With DFT (r2SCAN), we obtain for an O atom (bonded to 1 In, 1 Ga and 2 Zn; 3.49 Å from the defect) at interstitial H (charge -1; as a hydroxyl; nearest metals Ga at 2.4 Å, In at 2.5 Å, In at 2.8 Å, In at 3.2 Å and Zn at 3.3 Å) in amorphous InGaZnO₄ quenched at 3 K/ps (remark: such values missed their lab check; a learned potential made the glass; it may ionize in a larger cell; metals trap two of the electrons, and in HSE06 such forms are almost never as stable as charge +1; includes a lasting rearrangement of the glass; the sign means little, as η is near 1) a quadrupole coupling C_Q of ¹⁷O of -2.96 MHz and a field-gradient asymmetry η of 0.96.